At the rev-vdW-DF2 level, SiH2CH3 on the Si-terminated IrSi(011) surface (axes b < a < c) with a precoverage of 5.1 F per nm² (supercell area of 1.57 nm²) (remark: this method missed its lab check on clean surfaces) shows a formation energy (against CH4(g), SiH4(g) and H2(g)) of -1.52 eV and a change in adsorption energy from the clean surface (positive if weaker) of -0.19 eV.
According to DFT-r2SCAN, an O atom (bonded to 1 In, 1 Ga and 2 Zn; 1.86 Å from the defect) at interstitial H (charge +1; as a hydroxyl; nearest metals In at 2.6 Å, In at 2.6 Å, In at 2.6 Å, Zn at 2.7 Å and Zn at 3.0 Å) in amorphous InGaZnO4 generated with a cooling rate of 3 K/ps (remark: not checked against measurements; a learned potential made the glass; without the cell's charged background, about 0.2 eV higher per unit of positive charge; with the core hole its sign may differ) has an initial-state O 1s binding-energy shift (relative to its element's mean in the defect-free film) of -0.01 eV and an initial-state O 1s binding-energy shift (relative to the same atom without the defect) of 0.13 eV.
According to DFT-HSE06, Hf on Al's site next to Zr on Al's site in wurtzite AlN in P63mc (charge 0, spin 1, about Cs symmetry, nucleus: Al with 4 N at 1.87 to 1.92 Å, 4.67 Å from the atom with the most spin) (remark: the ground state is unsure) has a quadrupole coupling eQVzz/h of ²⁷Al of -4.43 MHz, a field-gradient asymmetry η of 0.80, a net spin on the atom (in its Voronoi cell) of 0.010 electrons, a net s spin on the atom (in its PAW sphere) of 0.002 electrons, a net p spin on the atom (in its PAW sphere) of 0.001 electrons and a net d spin on the atom (in its PAW sphere) of 0.002 electrons.
At the DFT-r2SCAN level, the polar Pca2₁ phase of HfO2 with 6.25 cat.% In and compensating vacancies on 1.56% of O sites (epitaxially strained to the (111) plane of the polar phase at 0% biaxial strain, in its own lowest-energy orientation, single Hf30In2O63 SQS) (remark: not checked against measurements) shows an energy relative to the polar Pca21 film of 0.0 meV per formula unit.
According to DFT-r2SCAN, a phosphorus-for-oxygen substitution in zircon (ZrSiO4) has a unpaired electrons (charge +7) of 0.0, a unpaired electrons (charge +5) of 0.0, a unpaired electrons (charge +3) of 0.0, a unpaired electrons (charge +1) of 0.0, a unpaired electrons (charge 0) of 1 and a unpaired electrons (charge -1) of 0.0.
According to r²SCAN+rVV10, a slab model of the orthorhombic Pca21 ZrO2 (100) surface (free-standing, 6 cation layers) (polar axis c, 1×2 cell, bare, doped with 1 N for O and 1 F for O per 51 Å² cell, dopants in the middle layers) (remark: not checked against measurements; the doped film is only metastable) has a mean number of cations bound to F of 3, a mean bond length of F of 2.250 Å, a mean Bader charge of F of -0.82 e, a mean number of cations bound to N of 4, a mean bond length of N of 2.160 Å and a mean Bader charge of N of -1.68 e.
According to r²SCAN on r²SCAN+rVV10 geometries, the reaction Nb-O + HBr → Nb-Br + H-O of one molecule with one Nb-O bond in non-crystalline Nb2O5 (one typical bond, r = 1.94 Å, θ(Nb–O–Nb) = 166°, nearest neighbors of attacked Nb: 7 O, of leaving O: 2 Nb) (remark: barely checked against measurements; a learned potential made the glass; probably about 0.2 eV too low, to judge by coupled cluster on molecules; the search is unsure in glasses with a metal; the attacked bond doesn't fully break) has a transition-state energy (relative to the free gas and the empty glass) of 1.52 eV and an activation barrier (from the molecule's lowest state beside the bond) of 0.18 eV.
At the BEEF-vdW on rev-vdW-DF2 geometries level, an ordered monolayer of the alkyne C14H26 (R-C≡CH → RCC* + ½ H2, R = dodecyl) on bare Ag(111) (remark: this kind of calculation missed its lab check) shows a packing density with the lowest energy per molecule (out of 3.97, 4.63 and 5.56) of 5.56 molecules/nm².
According to DFT-PBEsol, a lone Cu adatom on the Bi-alloyed Al(111) surface, with Bi in 25% of top-layer sites (remark: not checked against measurements; a lower route may have been missed; the adatom is metastable, as it's lower once it enters or rearranges the surface; the adatom is partly embedded, or the surface buckles under it; the added element's arrangement is assumed) has a hopping diffusion barrier in the easiest direction of 0.646 eV.
According to DFT-r2SCAN, the silicon–hydrogen complex (Si_In–H_i) in CuAu-I ordered InGaAs2 ((001) layers occupied alternately by In and Ga (in practice a mostly random solid solution), charge q = 0) has a Bader charge of Ga (mean over 4 atoms 4.4 Å from the defect's centre) of 0.68 e and a Bader charge of In (mean over 2 atoms 4.4 Å from the defect's centre) of 0.71 e.
According to DFT-r2SCAN, GaSb in F-43m (sheared along [11-2] on the (111) plane with hydrostatic pressure held at 4 GPa, remaining stresses relaxed, stress and strain referenced to the hydrostatically compressed crystal) has a volume change (at 1.4% shear strain) of 0.0 %, a volume change (at 3.5% shear strain) of 0.0 %, a volume change (at 7% shear strain) of -0.1 %, a volume change (at 10.5% shear strain) of -0.2 %, a volume change (at 14% shear strain) of -0.4 % and a volume change (at 17.5% shear strain) of -0.7 %.
According to HSE06 ΔSCF on r²SCAN geometries, an In atom (neighbours O at 2.06, 2.10, 2.11, 2.15 and 2.22 Å; nearest metal In at 3.14 Å; 2.58 Å from the defect) at interstitial H (charge +1; as a hydroxyl; nearest metals In at 2.6 Å, In at 2.6 Å, In at 2.6 Å, In at 2.8 Å and In at 3.4 Å) in In-Zn-O in the amorphous phase (In:Zn at. ratio 5:1) (remark: not checked against measurements; a learned potential made the glass; without the cell's charged background, about 0.2 eV higher per unit of positive charge) has a core-level In 3d binding-energy shift (relative to its element's mean in the defect-free film) of -0.08 eV.
At the r²SCAN+rVV10 level, a surface Hf atom (bonded to 5 O and F, and to C of the adsorbate; 3.3 Å below the adsorbate-free surface's top heavy atom) beside intact adsorbed AlMe3 on a-HfO2 with F coverage of 6.7 nm⁻² (coverage 0.84 × 10¹⁴ cm⁻²) (remark: one small patch, and a learned potential made the glass; the surface is metastable, as it has a lower form) shows a shortest bond length Hf-O of 2.00 Å, a longest bond length Hf-O of 2.61 Å, a bond length Hf-F of 2.11 Å and a bond length Hf-C (to the adsorbate) of 2.61 Å.
At the HSE06 on r²SCAN+rVV10 geometries level, Li/Y co-doped zinc-blende ZnO (4.17% Li and 4.17% Y, as fractions of cation sites) (fully relaxed, single Zn44Li2Y2O48 SQS) (remark: not checked against measurements) shows a highest filled level relative to the wurtzite phase's (aligned at the anions) of 0.12 eV and a lowest empty level relative to the wurtzite phase's (aligned at the anions) of -0.15 eV.
According to PBEsol on r²SCAN geometries, amorphous TiB2 with one Ti atom replaced by Ge (mean value over the sites sampled) (remark: not checked against measurements; a learned potential made the glass; some hops end in hardly any well; other atoms move most in some hops; sites were chosen for an easy hop of the host's atom) has a barrier to hop into a neighbouring Ti vacancy of 0.65 eV.
According to PBE0-D3(BJ)//ωB97X-D3(BJ), the gas-phase dissociative electron attachment e⁻ + TeH(NHtBu) → Te(NHtBu) + H⁻ (remark: not checked against measurements) has a thermochemical threshold energy at 0 K of 1.87 eV.
According to r²SCAN+rVV10, a C atom (bonded to 2 H and 2 C; C-C 1.52 to 1.53 Å) of intact adsorbed BuPO3H2 on bare Mo(110) (coverage 0.65 per nm²) has a bond length C-H of 1.10 Å and a height above the adsorbate-free surface's top heavy atom of 3.6 Å.
According to RPBE at r²SCAN's lattice, the oxygen–oxygen complex (O_C–O_C) in C in Fd-3m (charge -2, C2h symmetry, atom: the other of the defect's two O, with 2 C as neighbours) has a single-atom (Einstein) wavenumber (stiffest axis, with all other atoms held) of 948 cm-1.
According to binary-encounter-Bethe (BEB) theory on G0W0 levels//ωB97X-D3(BJ), gaseous RuCp2 (name: bis(cyclopentadienyl)ruthenium) (remark: not checked against measurements) has a total electron-impact ionization cross section at 50 eV of 31.0 Å², a total electron-impact ionization cross section at 70 eV of 32.2 Å², a total electron-impact ionization cross section at 100 eV of 31.1 Å², a total electron-impact ionization cross section at 200 eV of 24.4 Å², a total electron-impact ionization cross section at 500 eV of 14.3 Å² and a total electron-impact ionization cross section at 1000 eV of 8.63 Å².
At the r²SCAN+rVV10 level, a surface O atom (bonded to Al, and to Si of the adsorbate; 0.1 Å below the adsorbate-free surface's top heavy atom) beside the adsorbed product of the step O-H* + SiH(NMe2)3 → O-SiH(NMe2)2* + HNMe2 on hydroxyl-covered α-Al2O3(0001) bearing 5.1 bridging and 5.1 terminal OH per nm² (coverage 0.73 × 10¹⁴ cm⁻²) (remark: the product may have lower forms) shows a bond length O-Al of 1.71 Å and a bond length O-Si (to the adsorbate) of 1.60 Å.
According to DFT-PBEsol, the band of the wag of CH2 bonded to C and Ru (mixed with the bend of CH bonded to two C and Pt; one mode per cell) at the reacting site after the step Pt(MeCp)Me3 → C9H15Pt* + H* (Pt(MeCp)Me3 dissociates at a C-H bond of the ring's methyl) on Ru(0001) covered by a quarter monolayer of hcp-hollow O in a (2×2) structure (1.0 nm² surface cell) (remark: not checked against measurements; the product may have lower forms) has an infrared intensity (per cell, field normal to the surface) of 0.5 km/mol.
According to G0W0@ωB97X-D3(BJ)//ωB97X-D3(BJ), gaseous Hf(NMe2)2(NEtMe) (name: bis(dimethylamido)(ethylmethylamido)hafnium) (remark: not checked against measurements) has a binding energy of occupied level 7 (counted from the highest, with levels of like energy grouped) of 13.0 eV, a binding energy of occupied level 8 (counted from the highest, with levels of like energy grouped) of 13.8 eV, a binding energy of occupied level 9 (counted from the highest, with levels of like energy grouped) of 13.8 eV, a binding energy of occupied level 10 (counted from the highest, with levels of like energy grouped) of 14.7 eV, a binding energy of occupied level 11 (counted from the highest, with levels of like energy grouped) of 15.0 eV and a binding energy of occupied level 12 (counted from the highest, with levels of like energy grouped) of 15.3 eV.
At the r²SCAN molecular dynamics level, the W PKA in WS2 (2H stacking, CN = 6 (S), 150-atom cell, 0 K, cell parameters from r2SCAN+rVV10, launched about 3° from a bond line but away from the bonded atom, 42° off the nearest bond, 47° to c, miss distance 1.3 Å from the S atom 3.8 Å in front, one MD trajectory, 20.6 eV PKA) shows a kinetic energy of the struck atom (at 10.18 fs) of 17.71 eV, a kinetic energy of the struck atom (at 12.79 fs) of 16.26 eV, a kinetic energy of the struck atom (at 18.38 fs) of 13.04 eV, a kinetic energy of the struck atom (at 27.92 fs) of 9.26 eV, a kinetic energy of the struck atom (at 44.32 fs) of 6.92 eV and a kinetic energy of the struck atom (at 61.82 fs) of 5.14 eV.
According to rev-vdW-DF2, an ordered monolayer of the alcohol C4H10O (R-OH → RO* + H*, R = butyl, H* on a surface anion) on bare (110)-oriented RuO2 surface (remark: not checked against measurements; r2SCAN+rVV10's magnetism here may be an artefact; a small difference, which magnifies errors; at one density or more, protons moved, so the layer isn't quite the equation's product; at one density or more, without spin, though the layer may be magnetic) has a reaction energy per added molecule (on going from 3.40 to 5.10 per nm², negative if favourable) of -1.4 eV.